{"compound": "Mg3MnAu12", "space_group": "P4/mmm", "method": "r2SCAN", "theoretical electronic band gap [eV]": 0.00}
{"compound": "Sc-Ni-Ru compound Sc8Ni2Ru", "space_group": "C2/m", "method": "r2SCAN", "mean Bader effective charge QB of Sc [e]": 1.23, "mean Bader effective charge QB of Ni [e]": -3.02, "mean Bader effective charge QB of Ru [e]": -3.80}
{"compound": "Y-Fe-Co compound YFeCo2", "space_group": "R-3m", "method": "r2SCAN", "net magnetization [Bohr magnetons per atom]": 1.21}
{"compound": "Y-Pt-Zn compound YPt4Zn", "space_group": "F-43m", "method": "r2SCAN", "interband ε2 at 3 eV": 12, "interband ε2 at 5 eV": 7.6}
{"compound": "AgGaTeS", "space_group": "Cc", "method": "r2SCAN+rVV10", "4d orbital population per Ag atom (occupied states)": 9.9, "centroid of the occupied Ag 4d PDOS (E_VBM = 0) [eV]": -3.57, "4s orbital population per Ga atom (occupied states)": 1.1, "centroid of the occupied Ga 4s PDOS (E_VBM = 0) [eV]": -7.67, "4p orbital population per Ga atom (occupied states)": 1.8, "5s orbital population per Te atom (occupied states)": 1.7}
{"compound": "cesium rubidium sodium arsenide (Cs3RbNa2As2)", "space_group": "P3m1", "method": "r2SCAN+rVV10", "hole eff. mass (ab plane) [m0]": 3.6, "mh* along c [m0]": 5.8}
{"compound": "Cu-Au-In compound Cu3AuIn", "space_group": "Imma", "method": "r2SCAN", "Re εr at 633 nm wavelength": -10, "imaginary permittivity ε″ at 633 nm": 11}
{"compound": "C16H12O3", "space_group": "P2_1", "method": "r2SCAN+rVV10", "conduction-band density-of-states effective mass [m0]": 4.8, "effective density of states in the conduction band at room temperature [per cm³]": 2.7e+20, "energy difference between the first and second conduction bands [eV]": 0.03, "hole effective mass mp* [m0]": 7.6, "density of states effective mass of holes [m0]": 4.9, "effective density of states in the valence band at room temperature [per cm³]": 2.7e+20}
{"compound": "Sr-Co-Al compound SrCoAl4", "space_group": "Pmma", "method": "r2SCAN", "rigidity modulus [GPa]": 49.8, "elastic modulus (E) [GPa]": 118, "Poisson coefficient": 0.19, "density [g/cc]": 3.74, "incompressibility K [GPa]": 59.8, "universal anisotropic index": 0.85}
{"compound": "CaNi2In", "space_group": "Pmma", "method": "r2SCAN", "Ca-site Vzz [×10²¹ V/m²]": 1.23, "EFG asymmetry parameter η at the Ca site": 0.32, "size of the Ca NMR quadrupolar coupling CQ [MHz]": 1.21, "max. NQR freq. (Ca) [MHz]": 0.258, "In-site Vzz [×10²¹ V/m²]": 7.43, "EFG asymmetry parameter η at the In site": 0.89}
{"compound": "La3ONTe2", "space_group": "Pnma", "method": "r2SCAN+rVV10", "E_above_hull [meV atom⁻¹]": 12, "cohesion energy [eV atom⁻¹]": 6.04, "density [g/cc]": 6.19, "SOC-corrected formation energy [eV atom⁻¹]": -2.417}
{"compound": "NaLi3CoTeO6", "space_group": "C2", "method": "r2SCAN+U", "net magnetization [Bohr magnetons per atom]": 0.00}